## tetragonal NbGa<sub>2</sub>PO<sub>8</sub> in P-4, no. 81
SG4 results
remark: doubtful
hole mass (harmonic mean over directions): 6.460 m_e

## monoclinic Pb<sub>7</sub>MgSe<sub>8</sub> in C2/m, no. 12
r²SCAN results
hole mass (harmonic mean over directions): 0.247 m_e

## hexagonal NaRb<sub>2</sub>P in P6<sub>3</sub>/mmc, no. 194
r2SCAN+SOC results
hole mass (harmonic mean over directions): 1.278 m_e

## monoclinic Pb<sub>2</sub>SrC<sub>3</sub>O<sub>9</sub> in C2, no. 5
r²SCAN results
hole mass (harmonic mean over directions): 2.444 m_e

## monoclinic SnAt<sub>2</sub> in C2/m, no. 12
LDA results
hole mass (harmonic mean over directions): 0.330 m_e

## MgBeCdSe3 in Cc
r²SCAN results
hole mass (harmonic mean over directions): 0.519 m_e
energy of mixing from Be2CdSe3 and Mg2CdSe3 in the Cc structure: 9.781 meV/atom

## Na2TiTeO6 in R-3
r2SCAN+D3(BJ)-ATM results
hole mass (harmonic mean over directions): 2.413 m_e

## Tl2MgSiTe3Se in No. 8
GGA-PBEsol results
hole mass (harmonic mean over directions): 0.373 m_e
shear modulus (Hill average): 13.26 GPa
Young's modulus (Hill average): 33.99 GPa
highest zone-centre vibration of the computed cell: 373.8 cm⁻¹
energy of mixing from MgTl2SiTe4 and MgTl2SiSe4 in the I-42m structure: 4.492 meV/atom
Poisson's ratio (Hill average): 0.282